DFT results

DFT (PBEsol) gives diffusion of the interstitial O along the coincidence interface of B20 CoSi(001) with Ti-terminated TiN(111) (near-coincidence 6:15 cell, rotated through 0°, TiN layer under 1.5% and -2.4% in-plane strain) (remark: the same calculation in r2SCAN missed its lab check; an idealized interface; not relaxed in its magnetic state; the interface was relaxed in a higher electronic state) a segregation energy relative to the same defect in bulk CoSi (negative = favourable) of -3.98 eV.

PBEsol + non-self-consistent spin-orbit coupling on rescaled r2SCAN geometries gives a free-standing [10-10] nanowire (d = 0.44 nm) of Pt2Al3 [P-3m1] (longitudinal transport at 300 K, one 7-atom Al4Pt3 unit per period) (remark: not checked against measurements; partly reconstructed from the ideal cut) a ballistic conductance G_b with E_F shifted by -0.2 eV of 0.990 G₀, a ballistic conductance G_b with E_F shifted by -0.1 eV of 0.709 G₀, a ballistic conductance G_b with E_F shifted by +0.1 eV of 0.491 G₀ and a ballistic conductance G_b with E_F shifted by +0.2 eV of 0.982 G₀.

HSE06 on r2SCAN geometries gives interstitial Ge in amorphous Si2N2O (q = +1, E_F = E_g/2 above the VBM, average of the lowest-energy sites of all cells) (remark: not checked against measurements; a learned potential made the glass; the guest binds to a flaw of the glass in some cells) a solution energy relative to a free Ge atom of -1.13 eV.

r2SCAN meta-GGA predicts that Zr at the Y position next to a H interstitial in C-type Y2O3 (charge -1, C1 symmetry, local vibrational mode: the highest of 3) has a mode frequency (harmonic) of 1184 cm⁻¹ and a harmonic LVM frequency ω after D-for-H substitution at the defect of 848 cm⁻¹.

TASK gives Pd3Be [Cmcm] (remark: not checked against measurements) a ballistic conductance per unit area across the (111) plane of 0.678 ×10¹⁵ S/m² and a mean ballistic G/A, averaged over all planes of 0.628 ×10¹⁵ S/m².

optB88-vdW//rev-vdW-DF2 gives CO dissociation (CO* → C* + O*) on Mo(110) with atomic fluorine preadsorbed at 10.7 nm⁻² (surface cell area 1.12 nm²) (remark: not checked against measurements; the layer rearranges into a higher form than its reference, and a lower one may exist; the layer has a lower arrangement that the search missed) a reaction energy at infinite separation of the adsorbed species of -1.68 eV.

r2SCAN ΔSCF on r2SCAN+rVV10 geometries predicts that an O atom (in ClMoO2; bonded to Mo, and to Si of the surface; one of 2 alike) of reacted MoO2Cl2 (split into ClMoO2 (on Si) and Cl (on Si)) on bare Si(111), with adatoms and rest atoms (2×2) (coverage 0.65 per nm²) (remark: not checked against measurements; the real surface's full reconstruction is left out; other products may be lower) has an initial-state contribution to the O 1s core-level shift relative to O bonded to Mo in gas-phase MoO2Cl2 of -0.86 eV.

HSE06 on r2SCAN geometries predicts that an O atom (bonded to 2 In and 2 Zn at 1.97 to 2.14 Å) in a-InGaZnO (In:Ga:Zn = 3:1:1) (melt-quench model no. 6, without defects) (remark: such values missed their lab check; a learned potential made the glass) has a C_Q(¹⁷O) of 3.32 MHz.

PBEsol ΔSCF on r2SCAN+rVV10 geometries gives a Cl atom (in Cl3Zr; bonded to Zr, and to Zn of the surface) of reacted ZrCl4 (split into Cl3F2Zr (with F2 from the slab, on O and Zn) and Cl (on Zn)) on fluorinated wurtzite ZnO(10-10) (F coverage 11.9 nm⁻²) (at a coverage of 0.75/nm²) (remark: not checked against measurements; the surface is metastable, as it has a lower form; other products may be lower) a Cl 2p3/2 binding energy shift relative to Cl bonded to Zr in gas-phase ZrCl4 of -0.16 eV.

RPBE ΔSCF on r2SCAN+rVV10 geometries predicts that a C atom (in CH3; bonded to 3 H, and to Pd of the surface; one of 2 alike) of reacted GaMe3 (split into CH3Ga (on Pd) and 2 × CH3 (on Pd)) on bare (111)-oriented palladium surface (at a coverage of 0.95/nm²) (remark: not checked against measurements; other products may be lower) has a ΔBE(C 1s) vs. C bonded to 3 H and Ga in GaMe3(g) (adsorbate-free surface work function added) of -1.55 eV.

r2SCAN ΔSCF gives Zr at the La position next to a vacancy on the O sublattice in A-La2O3 (charge +1, on the O site with 6 La at 2.73 Å, atom: O with 1 Zr at 2.05 Å and 3 La at 2.43 to 2.47 Å, 2.1 Å from the defect) (remark: such values missed their lab check) an O 1s BE shift referenced to the same crystallographic site in the pristine host of 0.45 eV, an O 1s core-level binding energy shift relative to the average over O sites in the perfect crystal of 0.58 eV, an initial-state term of ΔE_B(O 1s) (defective minus perfect crystal, same site) of 0.49 eV and a screening contribution to the O 1s binding-energy shift with respect to the corresponding site in the pristine crystal of -0.04 eV.

HSE06 ΔSCF on r2SCAN+rVV10 geometries predicts that a Cl atom (bonded to B; Cl-B 1.80 Å) of intact adsorbed BCl3 on clean GaAs(110) (at a coverage of 0.74/nm²) (remark: not checked against measurements) has a Cl 2p3/2 binding energy shift relative to Cl bonded to B in gas-phase BCl3 of -2.80 eV.

r2SCAN meta-GGA predicts that Be at the In position next to a P-on-In antisite defect in zinc-blende InP [F-43m] (charge +1, Cs symmetry, local vibrational mode: the 6th highest of 14 found about its light atoms, mostly of atoms other than the defect's Be and P, in a phonon gap) (remark: its lab check passed, but had no case like this; further local modes may be missing; the cell may be too small) has a mode frequency (harmonic) of 273 cm⁻¹.

HSE06 ΔSCF on r2SCAN+rVV10 geometries gives a C atom (bonded to 3 H and C) of intact adsorbed MeCHO on surface-hydroxylated anatase TiO2(001) (4.7 OH_t/nm²) (at a coverage of 0.78/nm²) (remark: the real surface's full reconstruction is left out; at best metastable, as a reacted form is lower) a C 1s binding energy (referenced to the vacuum level of the adsorbate-free surface, calibrated to one measured line) of 291.30 eV.

rev-vdW-DF2 gives an adlayer of MoCp on Si-terminated Mo5Si3(110) (surface cell area 1.68 nm²) a Φ at 0.6 adsorbates per nm² of 4.56 eV, an average QTAIM (Bader) charge per adsorbate at 0.6 nm⁻² of 0.26 e, a Φ at 1.2 adsorbates per nm² of 4.31 eV, an average QTAIM (Bader) charge per adsorbate at 1.2 nm⁻² of 0.23 e, a Φ at 1.8 adsorbates per nm² of 4.15 eV and an average QTAIM (Bader) charge per adsorbate at 1.8 nm⁻² of 0.21 e.

HSE06 ΔSCF on r2SCAN+rVV10 geometries predicts that a Mo atom (in Cl3HMoO; bonded to O and 3 Cl, and to 2 O of the surface) of the adsorbed product of the step O-MoCl4* + H2O → O-MoCl3(OH)* + HCl (earlier: MoCl5 binds at O-H and loses Cl as HCl) on HfO2(-111) (monoclinic, hydroxylated, 2.3 terminal OH nm⁻² + 2.3 bridging OH nm⁻²) (at a coverage of 0.76/nm²) (remark: not checked against measurements; the product may have lower forms; about the mean of a spin-split line; functionals disagree widely; less sure for a transition metal in a compound) has a Mo 3d5/2 binding energy shift referenced to Mo bonded to 6 C in gaseous molybdenum hexacarbonyl of 2.88 eV.